DFT results

| crystal | space group | system | method | result |
|---|---|---|---|---|
| URuSn | P31m, trigonal | - | PBEsol+D3(BJ)-ATM | density of states within about 0.4 eV of the Fermi energy 1.847 states/eV per atom; spin polarisation in the vicinity of the Fermi level 61.56 %; largest atomic spin magnetic moment 1.364 Bohr magnetons |
| CaTi3Bi4 | Fmmm, orthorhombic | - | hybrid DFT (HSE06) | density of states within about 0.4 eV of the Fermi energy 0.301 states/eV per atom |
| BaFe2Al9 | P6/mmm | neutral B interstitial, 24-atom cell | DFT (r2SCAN) | density of states within about 0.4 eV of the Fermi energy 0.340 states/eV per atom |
| BaPdN | P42/mmc, tetragonal | Cl atom occupying a N lattice site (ClN), 1 in 8 | DFT (r2SCAN) | density of states within about 0.4 eV of the Fermi energy 0.446 states/eV per atom |